Computed values

compound & space group & theory & result & measured \\
\hline
magnesium uranium molybdenum oxide Mg2UMoO6 & #146 & r2SCAN+U & average electron effective mass 4.20 m_e & - \\
V2Co9Zn & P4/mmm & DFT-r2SCAN & N_3d(E$_F$) of V in states/(eV·V atom) 0.34; N_3d(E$_F$) of Co in states/(eV·Co atom) 0.91; N_3d(E$_F$) of Zn in states/(eV·Zn atom) 0.013 & - \\
rhombohedral Sc$_4$Ir$_2$ZnGa & R$\bar{3}$m, no. 166 & DFT-r2SCAN & N_3d(E$_F$) of Sc in states/(eV·Sc atom) 0.46; N_5d(E$_F$) of Ir in states/(eV·Ir atom) 0.28; N_3d(E$_F$) of Zn in states/(eV·Zn atom) 0.012; N_4s(E$_F$) of Ga in states/(eV·Ga atom) 0.046; N_4p(E$_F$) of Ga in states/(eV·Ga atom) 0.22 & - \\
monoclinic Ba$_3$Rh$_2$Sn$_4$ & C2/m, no. 12 & DFT-r2SCAN & elastic stiffness C46 1.2 GPa & - \\
Er2Te4O11 & C2/c & DFT-r2SCAN & electron effective mass along a direction 6° from [001] 1.8 m_e; m$_e$*[010] 2.2 m_e; conduction-band effective mass 6° off the bc-plane normal 4.1 m_e & - \\
monoclinic NiCl$_2$·4H$_2$O & P2$_1$/c, no. 14 & r2SCAN+U+rVV10 & energy above the hull (EAH) 0.0 meV/atom; ρ$_{calc}$ 2.34 g/cm3 & density 2.217 g/cm³ (monoclinic, 295 K, flotation) \\
K2NiPuO6 & I4/mmm & r2SCAN+U shifted to the HSE06 gap & refractive index perpendicular to the c axis at 589 nm 2.53; n$_c$(589 nm) 2.48 & - \\
Mg8Ni2Rh & C2/m & DFT-r2SCAN & hyperbolic window width 0.00 eV; absorptive part ε$_2$ of the interband dielectric function averaged from 800 to 2500 nm 40 & - \\
tetragonal CeRhGe$_3$ & I4mm, no. 107 & DFT-r2SCAN & enthalpy of formation -0.76 eV atom⁻¹ & - \\
triclinic Fe$_3$Cr$_2$Sn(PO$_4$)$_6$ & P1, no. 1 & r2SCAN+U & calculated band-gap energy (incl. SOC) 0.00 eV & - \\
B2 TiCo & Pm$\bar{3}$m, no. 221 & DFT-r2SCAN & ε$_2$^inter(3 eV) 30; ε$_2$^inter(5 eV) 8.8 & - \\
monoclinic Ba$_6$RhN & C2/m, no. 12 & r2SCAN+rVV10 & elastic stiffness C11 33.2 GPa; elastic stiffness C12 6.8 GPa; elastic stiffness C13 14.1 GPa; elastic stiffness C22 17.7 GPa; elastic stiffness C23 5.2 GPa; elastic stiffness C33 35.0 GPa & - \\
NaAcPdO3 & Immm & DFT-r2SCAN & density of states effective mass for electrons 2.3 m_e; 300 K effective density of conduction-band states N$_C$ 8.7e+19 cm⁻³; energy separation to the next conduction band 0.12 eV; hole effective mass 1.2 m_e; effective hole mass for density of states calculations 6.1 m_e; effective DOS N$_v$ (T = 300 K) 3.8e+20 cm⁻³ & - \\
CsVOBr4 & C2 & DFT-HSE06 & calculated direct gap E$_g$^dir 1.86 eV; calculated band-gap energy (incl. SOC) 1.84 eV & - \\
cubic AuSbF$_6$ & Fm$\bar{3}$m, no. 225 & DFT-r2SCAN & enthalpy of formation -1.93 eV atom⁻¹ & - \\
orthorhombic CsLiUTe$_3$ & Cmcm, no. 63 & r2SCAN+rVV10 & energy above the hull (EAH) 0.0 meV/atom; E$_{coh}$ 3.86 eV atom⁻¹; ρ$_{calc}$ 5.84 g/cm3; ΔH$_f$ (incl. SOC) -1.207 eV atom⁻¹ & - \\
hexagonal YIrB & P$\bar{6}$m2, no. 187 & DFT-r2SCAN & N(E$_F$) including spin-orbit coupling 0.74 per eV per atom; atomization energy per atom with SOC 6.31 eV atom⁻¹ & - \\
tetragonal HfPd$_6$Bi & P4/mmm, no. 123 & DFT-r2SCAN & optical dielectric constant (real part, 633 nm) 11; ε$_2$ at 633 nm 24 & - \\
hexagonal SrNb$_3$S$_6$ & P6$_3$/mcm, no. 193 & DFT-r2SCAN & reflectance dip wavelength 390 nm; reflectance R(λ$_{dip}$) 34 % & - \\
orthorhombic Sr$_2$Pd$_5$Ag$_5$ & Pmmm, no. 47 & DFT-r2SCAN & Drude plasma frequency 4.28 eV; root-mean-square Fermi velocity 7.48 ×10⁵ m/s; product of resistivity and mean free path 21.1 ×10⁻¹⁶ Ω m²; lowest plasma frequency ω$_p$ 3.76 eV; largest intraband plasma frequency 5.14 eV; resistivity–mean free path product along the best axis 16.4 ×10⁻¹⁶ Ω m² & - \\
monoclinic CuZn$_5$ & Cm, no. 8 & DFT-r2SCAN & first-neighbor distance r(Zn–Zn) 2.58 Å; d$_{NN}$(Cu–Zn) 2.59 Å & - \\
simple cubic tin & - & DFT-r2SCAN & density of electronic states at ε$_F$ 0.55 per eV per atom & - \\
trigonal K$_3$NaNp$_2$O$_9$ & P$\bar{3}$m1, no. 164 & r2SCAN shifted to the HSE06 gap+SOC & n(0) 2.04; ε$_∞$ 4.17; real refractive index (589 nm) 2.15; birefringence in the long-wavelength limit 0.014; birefringence at 589 nm 0.023; optical absorption edge at 1 μm⁻¹ (direct transitions only) 2.54 eV & - \\
rhombohedral Sc$_2$(SeO$_3$)$_3$·3H$_2$O & R3c, no. 161 & DFT-r2SCAN & average Bader charge of Sc 2.18 e; average Bader charge of H 0.64 e; average Bader charge of Se 2.11 e; average Bader charge of O -1.21 e & - \\